First-principles data

Ru on Sn's site in rutile SnO2 (space group P42/mnm) (charge 0, spin 1, about D2h symmetry, nucleus: Sn with 6 O at 2.05 to 2.10 Å, 3.7 Å from the atom with the most spin, mean of 4 alike) was studied in r²SCAN on HSE06 geometries, where its Voronoi atomic spin population ρ equals 0.003 electrons.
Within rev-vdW-DF2, an ordered monolayer of the sulfonic acid C18H38O3S (R-SO3H → RSO3* + ½ H2, R = octadecyl) on bare Rh(111) surface (packing density 4.6 molecules/nm², 2 per supercell) (remark: this kind of calculation missed its lab check) is found to have a height of the monolayer's topmost atom above that of the uncoated surface, excluding hydrogen atoms of 20.8 Å.
Within harmonic transition-state theory on r²SCAN+rVV10//rev-vdW-DF2, the Hf(NH3)Cl*-to-Hf(HCl)(NH2)* step over the Hf/N-terminated HfN(100) facet (remark: the same calculation in rev-vdW-DF2 missed its lab check on barriers; the path's real top is probably higher; probably too high; only an estimate, as no saddle converged; a reactant or product has no intact minimum) is found to have a log₁₀ of the forward rate constant kf (s⁻¹) at 200 °C of -4.7, a log₁₀ of the forward rate constant kf (s⁻¹) at 300 °C of -1.6 and a log₁₀ of the forward rate constant kf (s⁻¹) at 400 °C of 0.6.
A Zn atom (bonded to 5 O; 2.36 Å from the defect) at an O vacancy holding two H (charge +2; as one H on metal and a hydroxyl; the missing O was bonded to 4 Zn; nearest metals Zn at 1.9 Å, Zn at 1.9 Å, Zn at 2.3 Å, Zn at 2.9 Å and Zn at 3.1 Å) in non-crystalline Ga-Zn oxide of metal composition Ga:Zn = 1:5 was studied in r2SCAN meta-GGA (remark: such values missed their lab check; a learned potential made the glass), where its electric quadrupole interaction constant C_Q(⁶⁷Zn) equals -35.7 MHz and its quadrupolar asymmetry equals 0.70.
The reaction HF(g) → HF(surface, split or whole) on α-quartz SiO2(10-10) with 7.6 vicinal silanols per nm², after adsorbing 1.5 HF per nm² (surface area of 1.31 nm² per cell) was studied in rev-vdW-DF2//r²SCAN+rVV10 (remark: not checked against measurements), where its mean reaction energy between zero coverage and this coverage equals -0.69 eV and its mean energy of reaction for raising the coverage from 0.8 per nm² to this value equals -0.65 eV.
an extra Ti atom in amorphous HfO2 (Fermi level at mid-gap) was studied in r²SCAN+rVV10 on r²SCAN geometries (remark: not checked against measurements; a learned potential made the glass), where its energetically favored charge state equals 4 e.
Within optB88-vdW//rev-vdW-DF2, Al(CH2CHCH2)Cl(a) → AlCl(a) + CH2CHCH2(a) at the Al-terminated NiAl(100) surface (remark: this method puts whole depositions too far uphill) is found to have a reaction energy with each species adsorbed separately of -0.82 eV.
rock salt AlN with Li on 12.5% of the cation sites and Si on 25% of the cation sites (stress-free, one quasi-random Al30Si12Li6N48 cell) was studied in r2SCAN meta-GGA (remark: not checked against measurements), where its lattice parameter a equals 4.009 Å.
A boron-on-nitrogen antisite defect (BN) in c-BN (total spin moment of 1 μB in the +1 charge state and 2 μB in the 0 charge state) was studied in r2SCAN meta-GGA (remark: the spin is unsure; this method missed its lab check), where its (0/+) CTL above the VBM equals 0.81 eV and its (0/+) CTL below the CBM equals 4.19 eV.
Within PBEsol on r²SCAN+rVV10 geometries, SrZrO3 perovskite (1 Sc replacing Zr, 1 H interstitial, 8-f.u. cell) (most stable configuration found, fully relaxed, P1 symmetry, pseudocubic a ≤ b ≤ c) (remark: not checked against measurements) is found to have a mean Born effective charge Z*aa of H of 0.78 e, a ⟨Z*bb⟩ of H of 0.31 e and a site-averaged BEC of H along c of 0.76 e.
Within rev-vdW-DF2//r²SCAN+rVV10, the ligand transfer F* + BBr3 → Br* + BFBr2, which hands Br to a top Al atom (originally bonded to 6 F) on α-AlF3(01-12) at its sixfold site (1.92 nm² cell) (remark: r2SCAN+rVV10 missed its lab check on barriers; a more strongly bound state lies off this path) is found to have an Ea,overall (largest rise from any state to a later one, incl. desorption) of 0.80 eV.
an extra Rh atom in amorphous CaMgSi2O6 (charge 0, mean over cells' lowest sites) was studied in DD-PBE0 on r²SCAN geometries (remark: not checked against measurements; a learned potential made the glass), where its dissolution energy with respect to a free Rh atom equals -1.51 eV.
the activated complex in the gas-phase protolytic reaction between Al(C2H5)(CH3O)2 and CH3OH that yields Al(CH3O)3 and C2H6 (reaction path with 2S+1 = 1) was studied in ωB97X-D3(BJ), where its r(H–C) for the bond being formed equals 1.49 Å and its H–C Mayer bond order (forming bond) equals 0.35.
Rh migration by the interstitial mechanism in TaN (space group P-6m2) was studied in RPBE on r²SCAN geometries (remark: not checked against measurements), where its migration barrier within the (001) plane equals 2.26 eV, its upper bound on the migration barrier for three-dimensional diffusion equals 3.61 eV and its transition-state solution energy of Rh, highest saddle, vs. elemental bulk Rh equals 12.71 eV.
a shorted capacitor of wurtzite Al0.67Sc0.33N (0001) on Mo(110) and under Al(111) (8 cation planes thick, ordered alloy with zigzag chains of the rarer cation, bcc Mo and fcc Al strained to fit the film, abrupt single-domain model, polarized toward the top interface, planes counted from the interface that the polarization points away from) was studied in r²SCAN+rVV10 (remark: not checked against measurements), where its g(EF) for cation layer 7 equals 0.0078 per eV per cation and its g(EF) for cation layer 8 equals 0.063 per eV per cation.
Within HSE06 on r²SCAN geometries, Cl-doped CdTe (F-43m, 9.0×10²⁰ cm⁻³, 6.25% of Te sites substituted) (periodically repeated neutral impurity, at the pure host's r2SCAN+rVV10 lattice constants, SOC not included) (remark: not checked against measurements) is found to have a VBM shift upon doping, with host-core alignment of -0.123 eV, a VBM spectral weight of 91 %, a Cl character of the VBM of 0.7 %, a doping-induced conduction band edge shift (aligned at the host cores) of -0.304 eV, a CBM spectral weight of 93 % and a Cl character at the bottom of the conduction band of 2.3 %.
the reaction Ti(CH3)Cl3* → TiCl3* + CH3* on Al-terminated γ-TiAl(110) precovered with 3.7 CH3CH(CH2)CH3 per nm² (1.37 nm² cell) was studied in harmonic transition-state theory on r²SCAN+rVV10//rev-vdW-DF2 (remark: the same calculation in rev-vdW-DF2 missed its lab check on clean surfaces' barriers; the saddle has no imaginary mode on a rigid slab; the layer rearranges into a higher form than its reference, and a lower one may exist; may include a further rebuilding of the surface; any barrier to entering the layer is left out; the slab's lower magnetic state isn't used; may be too fast, as any rise to the separated fragments isn't counted), where its common logarithm of the reaction probability per surface collision from the gas phase at 300 °C, layer blocking not included equals -8.5.
The boron–silicon complex (BC–SiC) in 4H-SiC (lowest-energy structure taken separately for each charge) was studied in HSE06 hybrid DFT (remark: not checked against measurements), where its minimum principal component of the elastic dipole tensor for q = 0 (positive = expansive) equals 17.1 eV, its middle principal value of the elastic dipole tensor Pij at q = 0 (positive = expands the crystal) equals 32.5 eV and its elastic dipole tensor, max. principal value (q = 0, > 0 for expansion) equals 33.3 eV.
Ga adatom on a freestanding 2H-WS2 monolayer was studied in HSE06 hybrid DFT (remark: depends on the cell's size; not checked against measurements), where its uncharged defect formation energy with solid gallium as the reservoir equals 1.97 eV.
Within harmonic transition-state theory on rev-vdW-DF2, the reaction AlH3(N(CH3)3)* → AlH3* + N(CH3)3* on Al-terminated θ-CuAl2(001) precovered with 2.2 hfac per nm² (1.83 nm² cell, hfac: hexafluoroacetylacetonate) (remark: this method missed its lab check on clean surfaces' barriers; the surface itself rearranges; the layer rearranges into a lower form than its reference; the layer has a lower arrangement that the search missed; counts from the reactant's rearranged layer; the search may have missed a lower arrangement of the layer; no saddle, and the path may rise further; may be too fast, as any rise to the separated fragments isn't counted) is found to have a log₁₀ of the forward rate constant kf (s⁻¹) at 200 °C of 5.3, a log₁₀ of the forward rate constant kf (s⁻¹) at 300 °C of 7.0 and a log₁₀ of the forward rate constant kf (s⁻¹) at 400 °C of 8.1.
Gallium diffusion by exchange with a vacancy in IrSi (space group Pnma) (Si-substitutional, in a pair with V_Si, axes chosen so that c > a > b) was studied in r2SCAN meta-GGA, where its Bader charge of Ga in the lowest-energy configuration equals 0.70 e, its magnetic moment of Ga in the lowest-energy state equals 0 Bohr magnetons, its defect-induced volume change upon relaxation, lowest-energy state equals -1.9 Å^3, its closest Ga-Ir contact in the lowest-energy structure equals 2.52 Å and its closest Ga-Si contact in the lowest-energy structure equals 2.66 Å.
a single Mg adatom on bare β-Mo2N(001) was studied in transition-state theory on r²SCAN+rVV10 with rev-vdW-DF2's prefactor (remark: this method missed its lab check on barriers; the slab's magnetism may be an artefact), where its surface-diffusion hop rate per path, lowest-barrier direction, 25 °C equals 250000 s⁻¹, its surface-diffusion hop rate per path, lowest-barrier direction, 100 °C equals 7.4e+06 s⁻¹, its surface-diffusion hop rate per path, lowest-barrier direction, 250 °C equals 3.6e+08 s⁻¹ and its surface-diffusion hop rate per path, lowest-barrier direction, 400 °C equals 3e+09 s⁻¹.
An O atom (bonded to 2 In and 2 Zn; to 2 In and 1 Zn without the defect; 2.79 Å from the defect) at an O vacancy (charge 0; the missing O was bonded to 2 In and 2 Zn; nearest metals In at 1.7 Å, Zn at 1.7 Å, In at 2.4 Å, Zn at 2.7 Å and Zn at 3.1 Å) in amorphous In-Ga-Zn-O (In:Ga:Zn = 5:1:6) was studied in LAK on r²SCAN geometries (remark: such values missed their lab check; a learned potential made the glass), where its oxygen-17 quadrupolar coupling C_Q equals 4.00 MHz.
Within DFT-LDA, the perovskite compound NaTaO3 ((111) film at 0% biaxial strain, space group Pnma, pseudocubic axes a ≤ b ≤ c, single domain at 0 K and fixed strain) (remark: the same calculation in r2SCAN+rVV10 missed its lab check; functionals give different space groups; the soft mode is very sensitive to the pseudopotentials) is found to have an out-of-plane dielectric constant between fields of ±1 MV/cm of 99.9, an out-of-plane ΔP at 1 MV/cm of 8.75 μC/cm² and a stored energy density at an out-of-plane field of 1 MV/cm of 4.23 J/cm³.